Task: estimate the GGA-PBEsol result for the (11-20) facet of Rh₂Ru [P-3m1, trigonal] (5.3 Å thick film).
Answer: vacuum work function 4.76 eV

Task: estimate the r²SCAN result for a Se dopant on an I site in AuSr₄N₂I [R-3m, rhombohedral] (site fraction 1/4).
Answer: cell spin magnetic moment 1 Bohr magnetons and largest atomic spin magnetic moment 0.252 Bohr magnetons

Q: What does HSE give for a neutral Ta antisite on the Hf site in a sheet of TaZrHfSe₆ (36-atom simulation cell, with respect to the elemental phases) (remark: doubtful: it includes the strain energy of another functional's geometry)?
A: The formation enthalpy is 1.81 eV.

Task: estimate the GGA-PBEsol result for Se substituting for As (next to 4 Ga) in InGaAsSb [P-4m2] (1 in 8) (remark: doubtful).
Answer: substitutional energy -0.15 eV

Task: estimate the r²SCAN result for the (11-20) facet of Ga₂InB₂P₅ [R3m, rhombohedral] (5.4 Å thick film) (remark: doubtful: the cells may differ in a second way, such as a distortion that only some of them made, so their differences needn't come from the stated change).
Answer: conduction band minimum below the vacuum level 4.40 eV

Q: What does HSE give for a slab model of the (100) surface of Rh₅Ta₄ (approx. thickness: 8 Å, orientation: {110} (parent cubic basis), substitution: Co for outermost Rh) (remark: doubtful)?
A: The largest atomic spin magnetic moment is 1.862 Bohr magnetons.

Task: estimate the rev-vdW-DF2 result for Ga₆S₆Te₂Se [C2/m, monoclinic].
Answer: enthalpy of formation -0.48 eV atom⁻¹

Task: estimate the DFT-LDA result for the (100) facet of BiKO₂ [C2/c, monoclinic] (6.4 Å thick film).
Answer: ionization energy 5.22 eV